Computed values

| compound | space group | case | theory | density of states within about 0.2 eV of the Fermi level [states/eV per atom] | spin polarisation near the Fermi level [%] | largest spin moment on one atom [μB] |
|---|---|---|---|---|---|---|
| V-Ru-Pt compound V$_5$Ru$_4$Pt | #123 | on the lattice of V5Ru4Co | LAK | 0.893 | 59.88 | 1.516 |